Q: What does r²SCAN+rVV10 give for SnCsIBr₂ [P4/mmm]?
A: The E(VB) − E(VB−1) is 2.60 eV.

Task: estimate the r2SCAN meta-GGA result for Ta₆CrC₃S₆ [C2/m].
Answer: Drude plasma frequency 2.94 eV, root mean square (RMS) electron velocity on the Fermi surface 4.49 ×10⁵ m/s, figure of merit ρ_0λ 27.4 ×10⁻¹⁶ Ω m², smallest principal plasma frequency 1.43 eV, maximum plasma frequency 3.49 eV and ρλ product along the best axis 19.9 ×10⁻¹⁶ Ω m²